Simulation summary

DFT (r2SCAN) run on ordinary-density a-SiO2 from a bond-switching model, with one extra Ni atom, charge 0 e, most stable site in each amorphous cell, cell-averaged (remark: not checked against measurements; the glass is a bond-switching model) finished: solution energy with bulk nickel as the reference state = 2.87 eV, E_sol vs. isolated Ni atom = -1.72 eV
binary-encounter-Bethe (BEB) theory on G0W0 levels//ωB97X-D3(BJ) run on gaseous InOI, name: iodooxoindium (remark: not checked against measurements) finished: position of the maximum in the electron ionisation cross-section = 70 eV
r²SCAN+rVV10 run on clean GaN(10-10), reaction AlCl3(g) → AlCl2* + Cl* (dissociative adsorption; AlCl2 goes to the N atom and Cl to the Ga atom) at two top atoms that face each other across a trough (bare Ga and bare N), 1.32 nm² cell finished: bond distance of the new Al-N bond in the product state = 1.93 Å, bond distance of the new Cl-Ga bond in the product state = 2.55 Å
DFT (r2SCAN) run on In-Ga-Zn oxide (amorphous, 3:2:1 metal atomic ratio), 13 O atoms (those within 4 Å of the defect) at interstitial H (charge -1; as H on metal; nearest metals In at 1.8 Å, In at 1.9 Å, Zn at 3.0 Å, In at 3.2 Å and Ga at 3.2 Å) (remark: not checked against measurements; a learned potential made the glass; usually not the lowest form at this charge; includes a lasting rearrangement of the glass; without the cell's charged background, about 0.2 eV higher per unit of positive charge) finished: average initial-state O 1s core-level binding energy shift relative to the same atoms in the defect-free structure = -0.06 eV
r²SCAN with HSE06 band edges run on ordered In0.25Al0.75As (space group P-43m), phosphorus substitutional on arsenic (P_As), chemically ordered alloy, elemental reservoirs (Δμi = 0 for all species) (remark: not checked against measurements) finished: formation energy (EF = Eg/2) = -0.13 eV, favored charge state for the Fermi level at the gap center = 0.00 e
LAK on r²SCAN geometries run on GaP:Be (F-43m, N_Be = 7.7×10²⁰ cm⁻³, 3.12% of Ga sites), periodic dopants in charge state q = 0, undoped lattice parameters from r2SCAN, w/o SOC (remark: the same calculation in HSE06 missed its lab check) finished: computed hole-induced band gap change in the pristine host (jellium model, equal carrier density) = 0.021 eV, optical effective mass of the undoped host with the same number of holes in a jellium background = 0.489 m₀, unscreened intraband plasma energy ħω_p of the undoped host cell charged with an equal number of holes in jellium = 1.48 eV
DFT (r2SCAN) run on substitutional Sn on an In site with added F near the amorphous HfO2/amorphous In2O3 interface, 6.6 Å from interface 1 on the amorphous In2O3 side (remark: one site in one model; the passivant doesn't stay bonded at the defect; includes a wider rearrangement of the stack; not checked against measurements) finished: passivation energy with respect to molecular F2 for EF at midgap of amorphous In2O3 (exothermic < 0) = -2.08 eV, reaction energy for passivating the defect with HF and liberating 1/2 H2, Fermi level at the middle of the amorphous In2O3 band gap (exothermic negative) = 0.73 eV
HISS run on diamond cubic Si (space group Fd-3m), defect pair of a fluorine interstitial and substitutional arsenic (F_i–As_Si), total magnetic moment 0 μB for q = +2 and 1 μB for q = +1 (remark: one charge is never the lowest (negative U); the pair isn't bound at some charges; such values missed their lab check) finished: emission linewidth at 0 K for electron capture by the +2 charge state = 0.09 eV, PL FWHM (0 K, hole capture, initial charge +1) = 0.23 eV
hybrid DFT (HSE06) run on alpha-Al2O3 (space group R-3c), tantalum interstitial (Ta_i), charge 0, spin 1/2, about C1 symmetry, nucleus: Ta with 6 O at 2.16 to 2.22 Å and 2 Al at 2.31 Å, part of the defect and with the most spin (remark: transition-metal guests' couplings missed their lab check; the orbital term is left out, and may be large; the isotropic part lacks core polarization; in a test radical the isotropic part was over 25% off the all-electron value) finished: ¹⁸¹Ta anisotropic hyperfine parameter b (A∥ = a + 2b) = 37.3 MHz
r²SCAN with HSE06 band edges + a polaron self-interaction correction run on ordered In0.25Al0.75P (space group P-43m), zirconium substitutional on aluminum (Zr_Al), atomically ordered alloy, growth limit most favourable to defect formation, zirconium and aluminum chemical potentials of -2.37 and -0.74 eV, respectively, measured from the elements (remark: not checked against measurements) finished: defect formation energy of the 0 charge state for EF at the valence band edge = 2.47 eV
rev-vdW-DF2 run on reaction Al(N(CH3)2)(Cp)* → Al(N(CH3)2)* + (Cp)* on Al-terminated D023-ZrAl3(110) (remark: this method puts whole depositions too far uphill) finished: ΔE_rxn (species adsorbed separately) = 0.43 eV
rev-vdW-DF2 run on bare Ta(110), ordered monolayer of the carboxylic acid C13H10O2 (R-COOH → RCOO* + ½ H2, R = biphenyl-4-yl), 5.21 molecules per nm², 2 per cell (remark: not checked against measurements; a carboxylate has bent over, and binds through its carbon too) finished: average reaction energy per adsorbate (uncoated surface and gas as reference, negative = favourable) = -3.38 eV, reaction energy per unit area relative to the uncoated surface and gas-phase molecules (negative = favorable) = -17.6 eV/nm²